Simulation summary

At the HSE06 level, SrPbZrTiO6 (space group Pmm2, No. 25) (-3% uniaxial strain parallel to [001]) shows a calculated bandgap energy of 3.7 eV.